{"formula": "tetragonal MoNi9Zn2", "sg": "P4/mmm, tetragonal", "xc": "DFT (r2SCAN)", "mean Bader atomic volume of molybdenum [Å3]": 12.6, "mean Bader atomic volume of nickel [Å3]": 11.2, "mean Bader atomic volume of zinc [Å3]": 10.6}
{"formula": "monoclinic Mn(CO3)(SO4)", "sg": "P2_1/m, monoclinic", "xc": "r2SCAN+U+rVV10", "mean Bader atomic volume of manganese [Å3]": 7.1, "mean Bader atomic volume of carbon [Å3]": 3.5, "mean Bader atomic volume of sulfur [Å3]": 3.3, "mean Bader atomic volume of oxygen [Å3]": 14.9}
{"formula": "tetragonal Rb3Mn2Br7", "sg": "I4/mmm, tetragonal", "xc": "r2SCAN+U+rVV10", "mean Bader atomic volume of rubidium [Å3]": 29.3, "mean Bader atomic volume of manganese [Å3]": 12.0, "mean Bader atomic volume of bromine [Å3]": 38.3}
{"formula": "Cr2MnIrN", "sg": "Pmm2", "xc": "DFT (r2SCAN)", "mean Bader atomic volume of chromium [Å3]": 9.6, "mean Bader atomic volume of manganese [Å3]": 9.7, "mean Bader atomic volume of iridium [Å3]": 22.3, "mean Bader atomic volume of nitrogen [Å3]": 9.0}